Calculated properties

| Formula | System | Functional | Volume [Å³ per atom] |
|---|---|---|---|
| wurtzite-derived zinc silicon nitride | under biaxial strain of +2% in the (010) plane | PET-MAD-S 1.6 (machine-learned potential) | 11 |